Computed values

[SCAN] AsBr2Pb4Sb in P2/m, monoclinic: cell volume per atom = 31.8 Å^3/atom
[HSE12] CaMg2S3 in C2/m (remark: doubtful): CBM effective mass = 0.41 m0
[SevenNet-0 (machine-learned potential)] GeO8SiZr2 in I-4, tetragonal: cell volume per atom = 10.5 Å^3/atom
[HSE06 hybrid DFT] Al2Ga2N7Y3 in R3m, rhombohedral: volumetric mass density = 5.911 g/cc, mean NN distance = 2.209 Å, lattice parameter along the a axis = 3.178 Å, unit-cell parameter c = 53.78 Å, mean distance d_avg of the 6 nearest atoms from the Y site = 2.339 Å
[ωB97X] Cs2GeSnSrTe4 in Cm, monoclinic: calculated minimum direct energy gap = 5.157 eV
[r2SCAN meta-GGA] Pt2AgCu2 in I4mm, on the lattice of Co2AgCu2: density of electronic states g(E) within roughly 0.2 eV on either side of the Fermi level = 0.581 states/eV per atom
[r2SCAN+SOC] Mn3CoNi4 in P4/mmm: magnetic moment = 1.82 μ_B/atom
[r2SCAN+D3(BJ)-ATM] CdCs2Se3SnTe in P2_1, monoclinic: hole effective mass (harmonic mean over directions) = 0.798 m0